Computed values

With r²SCAN, we obtain for Zn-substituted polar orthorhombic ZrO2 with Zn on 3.12% of cation sites and 1.56% of the O sites vacant to compensate it ((111) film with εxx = εyy = 0% in the film plane, one Zr31ZnO63 SQS supercell, homogeneous reversal, former spacer layers carrying the polarization afterwards and former polar layers acting as spacers) (remark: the same calculation in r2SCAN+rVV10 missed its lab check; real films switch at far lower fields) a forward intrinsic coercive field (maximum-slope estimate from the switching path) of 8.4 MV/cm and a backward intrinsic coercive field (maximum-slope estimate from the switching path) of 6.0 MV/cm.